Simulation summary

## W at the Cu Σ3 (111)[1-10] symmetric tilt GB (fcc), substitutional solute on the Cu sublattice at the boundary plane, 0.66 nm²/solute
r2SCAN results
remark: this method missed its lab check
ΔE_seg (bulk Cu substitutional reference, negative = exothermic segregation): 0.05 eV